First-principles data

According to rev-vdW-DF2, the reaction Co(CO)3(NO)(g) + 3 SiH3Cl(g) → CoSi2(s) + SiHCl3(g) + 3 CO(g) + 4 H2(g) + NO(g) (remark: this method missed its lab check, putting depositions too far uphill) has an electronic reaction energy ΔE_r of 1.92 eV, a Δ_rG at 200 °C, p_i = 1 bar for every gas of -1.18 eV, a Δ_rG at 300 °C, p_i = 1 bar for every gas of -1.76 eV and a Δ_rG at 400 °C, p_i = 1 bar for every gas of -2.34 eV.
According to optB88-vdW//rev-vdW-DF2, the reaction W((CH3)3CN)2(N(CH3)2)2(g) + 2 SiH3CH3(g) → WSi2(s) + 2 CH3C(CH2)CH3(g) + 2 CH3NCH2(g) + 2 HCN(g) + 7 H2(g) (remark: this method missed its lab check, putting depositions too far uphill) has an electronic reaction energy ΔE_r of 7.73 eV, a Δ_rG at 200 °C, p_i = 1 bar for every gas of 0.05 eV, a Δ_rG at 300 °C, p_i = 1 bar for every gas of -1.28 eV and a Δ_rG at 400 °C, p_i = 1 bar for every gas of -2.63 eV.